According to GGA-PBEsol, diffusive transport of zirconium in the bulk of rhodium (remark: the same calculation in r2SCAN missed its lab check) has a migration barrier of the pair of substitutional Zr and a vacancy on Rh sites of 1.94 eV. According to ωB97M-V/SMD//B3LYP-D4, H3PO4-assisted hydrolysis of the Si-O bond in the Si(OH)3-OSi(CH3)3 cluster model of a silylated oxide or low-k film, in aqueous solution (associative attack at 1 molar etchant, with 3 more water molecules included explicitly) (remark: this method missed its lab check) has an electronic energy of the product complex relative to the separated reactants of -30.1 kJ/mol. According to r2SCAN+rVV10//rev-vdW-DF2, the surface reaction MoO2Br2* + Si* → MoO2Br* + SiBr* on tetragonal MoSi2(110) with a mixed Mo/Si surface termination (remark: this method puts whole depositions too far uphill) has a reaction energy (each species adsorbed separately) of 0.65 eV. At the RPBE on rescaled r2SCAN geometries level, chlorine diffusing interstitially in zirconium boride (ZrB2) (space group P6/mmm) (remark: not checked against measurements) shows a migration barrier for diffusion in three dimensions (without zero-point energy) of 1.06 eV and a migration barrier for diffusion in three dimensions (with zero-point energy from r2SCAN) of 1.03 eV.